Computed values

According to r²SCAN, Al on C's site at the antiphase boundary on (110) in SiC [F-43m] (after sliding sideways from the ideal structure, charge -1) (remark: not checked against measurements; the reference site may not be converged) has a segregation energy at the site closest to the fault plane (negative = bound) of -3.913 eV.
At the RPBE on r2SCAN geometries level, Ta solute atom at an Ru lattice site near the I2 SF on (0001) of ruthenium metal [P6_3/mmc] (remark: not checked against measurements) shows a segregation energy at the site closest to the fault plane (negative = bound) of -0.263 eV.